We ran DFT-r2SCAN on largely disordered NiZr/HfSiO4, with 2 O/nm² at the interface (remark: a learned potential made the glass) and found that its work function of the metal surface exposed by separating the interface is 3.416 eV and its unrelaxed interfacial separation energy per unit area is 2.807 J m-2. When hexagonal MoTe2(0001)/PbSe(100) is calculated with r²SCAN+rVV10, the ideal work of separation is 0.40 J m-2, the shortest film–substrate distance is 3.76 Å and the interfacial dipole shift is 0.03 eV. When the LaPb3–Si(111) interface is calculated with r²SCAN with HSE06 band edges (remark: this method failed its lab check), the electron Schottky barrier is 0.40 eV and the hole Schottky barrier is 0.71 eV. We ran r²SCAN+rVV10 on Mo2C(101) with a Co(0001) overlayer and found that its metal–substrate distance is 1.69 Å. We ran HSE06 + spin-orbit coupling on the interface of GaP0.75As0.25 with GaP, pseudomorphic on GaP(001) and found that its CBO (second layer relative to the first layer) is 0.015 eV, its VBO (first layer relative to the second layer) is 0.216 eV, its theoretical band gap of the first layer is 1.987 eV and its theoretical band gap of the second layer is 2.218 eV. When Te(10-10)/AlN(10-10) is calculated with r²SCAN+rVV10, the ideal work of separation is 0.76 J m-2, the shortest film–substrate distance is 2.10 Å and the interfacial dipole shift is 0.06 eV. We ran r²SCAN+rVV10 with HSE06 band edges on In4Se3(010) covered by AgBr(100) and found that its VBO (film relative to the substrate) is -0.92 eV and its CBO (film relative to the substrate) is 0.41 eV. When monolayer WSSe (S side down) on PtTe is calculated with r²SCAN+rVV10, the unrelaxed separation energy per unit area is 0.328 J m-2, the interlayer spacing at the contact is 3.398 Å, the WF of the contact is 4.774 eV and the shift of the vacuum level caused by the 2D overlayer is -0.621 eV. We ran HSE06 + spin-orbit coupling on ZnO/Mg0.3125Cd0.125Zn0.5625O on ZnO(0001) (remark: this method failed a lab check: barrier for holes) and found that its VBO (first layer relative to the second layer) is 0.122 eV. We ran r²SCAN+rVV10 on WN(0001)/YCu5(0001) and found that its ideal work of separation is 4.97 J m-2, its shortest film–substrate distance is 2.58 Å and its contact potential difference (CPD) is 0.62 eV. When Pm-3m YbPd(110) on I4/mmm CaO2(001) is calculated with r²SCAN+rVV10 with HSE06 band edges (remark: this method failed a lab check: a barrier's change between two metals on one substrate), the electron Schottky barrier is 1.74 eV and the hole Schottky barrier is 3.37 eV. When the interface of In0.8125Ga0.1875As0.375P0.625 with InP, pseudomorphic on InP(110) is calculated with HSE06 + spin-orbit coupling, the CBO (second layer relative to the first layer) is 0.134 eV, the VBO (first layer relative to the second layer) is 0.203 eV, the theoretical band gap of the first layer is 1.047 eV and the theoretical band gap of the second layer is 1.384 eV. When Fd-3m LiZn(100) on Ima2 Ba2In2O5(100) is calculated with r²SCAN+rVV10, the shortest film–substrate distance is 1.83 Å. We ran r²SCAN+rVV10 on Li2O(111)/AgScO2(0001) and found that its ideal work of separation is 1.19 J m-2, its shortest film–substrate distance is 2.11 Å and its interfacial dipole shift is -0.07 eV. We ran r²SCAN+rVV10 with HSE06 band edges on GeS(001) covered by cubic ZrO2(110) and found that its VBO (film relative to the substrate) is -2.38 eV and its CBO (film relative to the substrate) is 0.93 eV. We ran DFT-r2SCAN on the HfGe–AlGaN2(000-1) interface and found that its interface energy E_int is 0.85 J m-2.